{"formula": "Cu(100)-c(2×2)-Cl (fourfold hollow sites)", "case": "reaction RuO4 → RuO3* + O*, 1.01 nm² periodic slab model", "xc": "RPBE//r2SCAN+rVV10", "remark": "not checked against measurements; other bonds change too", "energy of the adsorbed products relative to the separated reactants, with surface annealing [eV]": 1.53}